Calculated properties

With hybrid DFT (HSE06), we obtain for the chlorine-vacancy pair (ClC–VC) in 4H-SiC in P6_3mc (polytype: 4H, charge: +2, electron spin: 1/2, sites: quasi-cubic C + quasi-cubic C, symmetry: ~C1) a net spin on all the C atoms of 0.35 electrons, a net spin on all the Cl atoms of 0.00 electrons and a net spin on all the Si atoms of 0.66 electrons.